## ordered Ga0.5Al0.5As (Imm2, No. 44)
r2SCAN meta-GGA results
electronic density of states near the Fermi level (within about 0.2 eV): 0.346 states/eV per atom

## MoPtNi2 (I4/mmm), (100) surface, 9.3 Å film
mBEEF results
remark: doubtful: it includes the strain energy of another functional's geometry
γ_surf: 2.55 J/m²

## NiRb2Br4Cl2 (I4/mmm, No. 139)
r2SCAN meta-GGA results
ΔEf: -1.30 eV atom⁻¹

## GaNi3B (R-3m, No. 166)
PET-OMat-S (machine-learned potential) results
average volume per atom: 11.1 Å³/atom

## CoPt2Ni3 (P-3m1)
r²SCAN+rVV10 results
electronic density of states near the Fermi level (within about 0.2 eV): 1.071 states/eV per atom
spin polarization near EF: -70.20 %
maximum atom-resolved spin moment: 2.083 μ_B

## Zn2Be2TeSe3 (Pm, No. 6)
DFT (PBEsol) results
static dielectric constant ε0: 9.4

## MoTa2O6 (P4_2/mnm, No. 136)
DFT (PBEsol) results
Hill-averaged shear modulus GH: 112.7 GPa
modulus of elasticity (Hill average): 295.0 GPa
C11: 345.1 GPa
C12: 264.4 GPa
C13: 167.3 GPa
C33: 428.1 GPa

## Al2Fe3B2(100) slab (Cmmm, No. 65), t_film = 5.8 Å
DFT (PBEsol) results
electronic density of states near the Fermi level (within about 0.2 eV): 0.659 states/eV per atom
spin polarization near EF: -19.61 %
maximum atom-resolved spin moment: 2.684 μ_B

## Cd2Sn2S3Te (P4mm)
DFT (PBEsol) results
average volume per atom: 23.7 Å³/atom

## ZnHg2Te3(100) slab (I-4m2, No. 119), t_film = 6.7 Å
r2SCAN meta-GGA results
computed Eg^dir: 1.184 eV

## RhLa2CaBa (P2/m, No. 10), Cd_Ca defect, on 1 of 6 sublattice sites
HSE06 hybrid DFT results
electronic density of states near the Fermi level (within about 0.4 eV): 0.738 states/eV per atom

## LiFeO3 (R-3)
DFT (PBEsol) results
maximum atom-resolved spin moment: 2.100 μ_B

## YbNiGa (Pnma), (001) surface, 14.7 Å film
r2SCAN meta-GGA results
γ_surf: 1.40 J/m²

## ZnCuLaMg (F-43m, No. 216), V_Mg (q = 0) defect, supercell of 32 atoms
rMS-RPBEl results
electronic density of states near the Fermi level (within about 0.4 eV): 0.528 states/eV per atom

## V8SO15 (Imm2, No. 44)
HSE03 results
electronic density of states near the Fermi level (within about 0.4 eV): 0.053 states/eV per atom
spin polarization near EF: 100 %
maximum atom-resolved spin moment: 1.120 μ_B

## beta-HgAg2I4, Hg_Ag (q = 0) defect (site 1 of 2), supercell of 35 atoms
r2SCAN meta-GGA results
mean outward displacement of first-shell atoms from the defect site: 0.256 Å
maximum displacement of a host atom from its unrelaxed position: 0.257 Å

## Mo3WP6Sb2 (Cm, No. 8)
r²SCAN+rVV10 results
electronic density of states near the Fermi level (within about 0.4 eV): 0.193 states/eV per atom

## ZrSc5P6(010) slab (C2/m, No. 12), t_film = 16.7 Å
DFT (PBEsol) results
WF: 3.98 eV

## Cu2Ag (Cm, No. 8), Zn_Cu defect (site 3 of 6), on 1 of 24 sublattice sites
DFT-LDA results
electronic density of states near the Fermi level (within about 0.4 eV): 0.290 states/eV per atom

## CuYSrS3(010) slab (P2_1/m, No. 11), t_film = 5.8 Å
r²SCAN+D3(BJ) results
valence band maximum below the vacuum level: 4.57 eV

## P2WO8, N_P defect in a sheet, on 1 of 6 sublattice sites
r2SCAN meta-GGA results
remark: doubtful
EA: 8.13 eV

## Co3Ag2Cu2 (I4mm)
DFT (PBEsol) results
isotropic aggregate VS: 2.518 km/s
Debye temperature derived from elastic moduli: 361.8 K

## SnTaS3Se (P3m1, No. 156), V_S (q = 0) defect (site 2 of 3), supercell of 24 atoms
r²SCAN+D3(BJ) results
mean outward displacement of first-shell atoms from the defect site: -0.099 Å
maximum displacement of a host atom from its unrelaxed position: 1.144 Å

## LaIrRhSb2 (P4/nmm), (100) surface, 4.6 Å film
HSE06 hybrid DFT results
remark: doubtful: it includes the strain energy of another functional's geometry
γ_surf: 0.79 J/m²

## Pt3B2 (R-3c, No. 167)
r2SCAN meta-GGA results
electronic density of states near the Fermi level (within about 0.4 eV): 0.134 states/eV per atom
Hill-averaged shear modulus GH: 85.48 GPa
modulus of elasticity (Hill average): 230.8 GPa
C11: 385.1 GPa
C12: 230.0 GPa
C13: 216.5 GPa

## Ni9La2Sr (R-3m, No. 166), Sr_La (q = 0) defect, supercell of 36 atoms
HSE06 hybrid DFT results
electronic density of states near the Fermi level (within about 0.4 eV): 0.298 states/eV per atom
spin polarization near EF: 17.53 %
maximum atom-resolved spin moment: 0.671 μ_B

## IrCs2FCl5 (I4mm, No. 107), F_i (q = 0) defect, supercell of 36 atoms
r2SCAN meta-GGA results
remark: doubtful: the cells may differ in a second way, such as a distortion that only some of them made, so their differences needn't come from the stated change
electronic density of states near the Fermi level (within about 0.4 eV): 0.360 states/eV per atom
spin polarization near EF: -44.85 %

## Ni9PtCo2 (P-3m1, No. 164)
EAM (force field) results
Hill-averaged shear modulus GH: 77.46 GPa
modulus of elasticity (Hill average): 204.8 GPa
largest normal-mode wavenumber at the simulation cell's Brillouin-zone center: 314.2 1/cm
alloy formation enthalpy from the Pm-3m parent compounds PtNi3 and CoNi3: -3.346 meV per atom
ν (Hill average): 0.322
aggregate compressional wave velocity VP: 5.294 km/s

## CsIBr2 (R-3m, No. 166)
DFT (PBEsol) results
mh* (harmonic average over directions): 1.263 m₀
Hill-averaged shear modulus GH: 5.28 GPa
modulus of elasticity (Hill average): 13.56 GPa
C11: 19.34 GPa
C12: 8.07 GPa

## Ni8MoV (P4/m, No. 83)
OFR2 results
average volume per atom: 11.0 Å³/atom

## Zr3HfO (R-3m, No. 166), S_O defect, on 1 of 7 sublattice sites
r2SCAN meta-GGA results
substitution energy: 2.78 eV

## Fe2La2GeSi (P4mm, No. 99), Fe_i (q = 0) defect, 24-atom supercell, referenced to the pure elements
DFT-LDA results
remark: doubtful: it includes the strain energy of another functional's geometry
energy of formation: 1.27 eV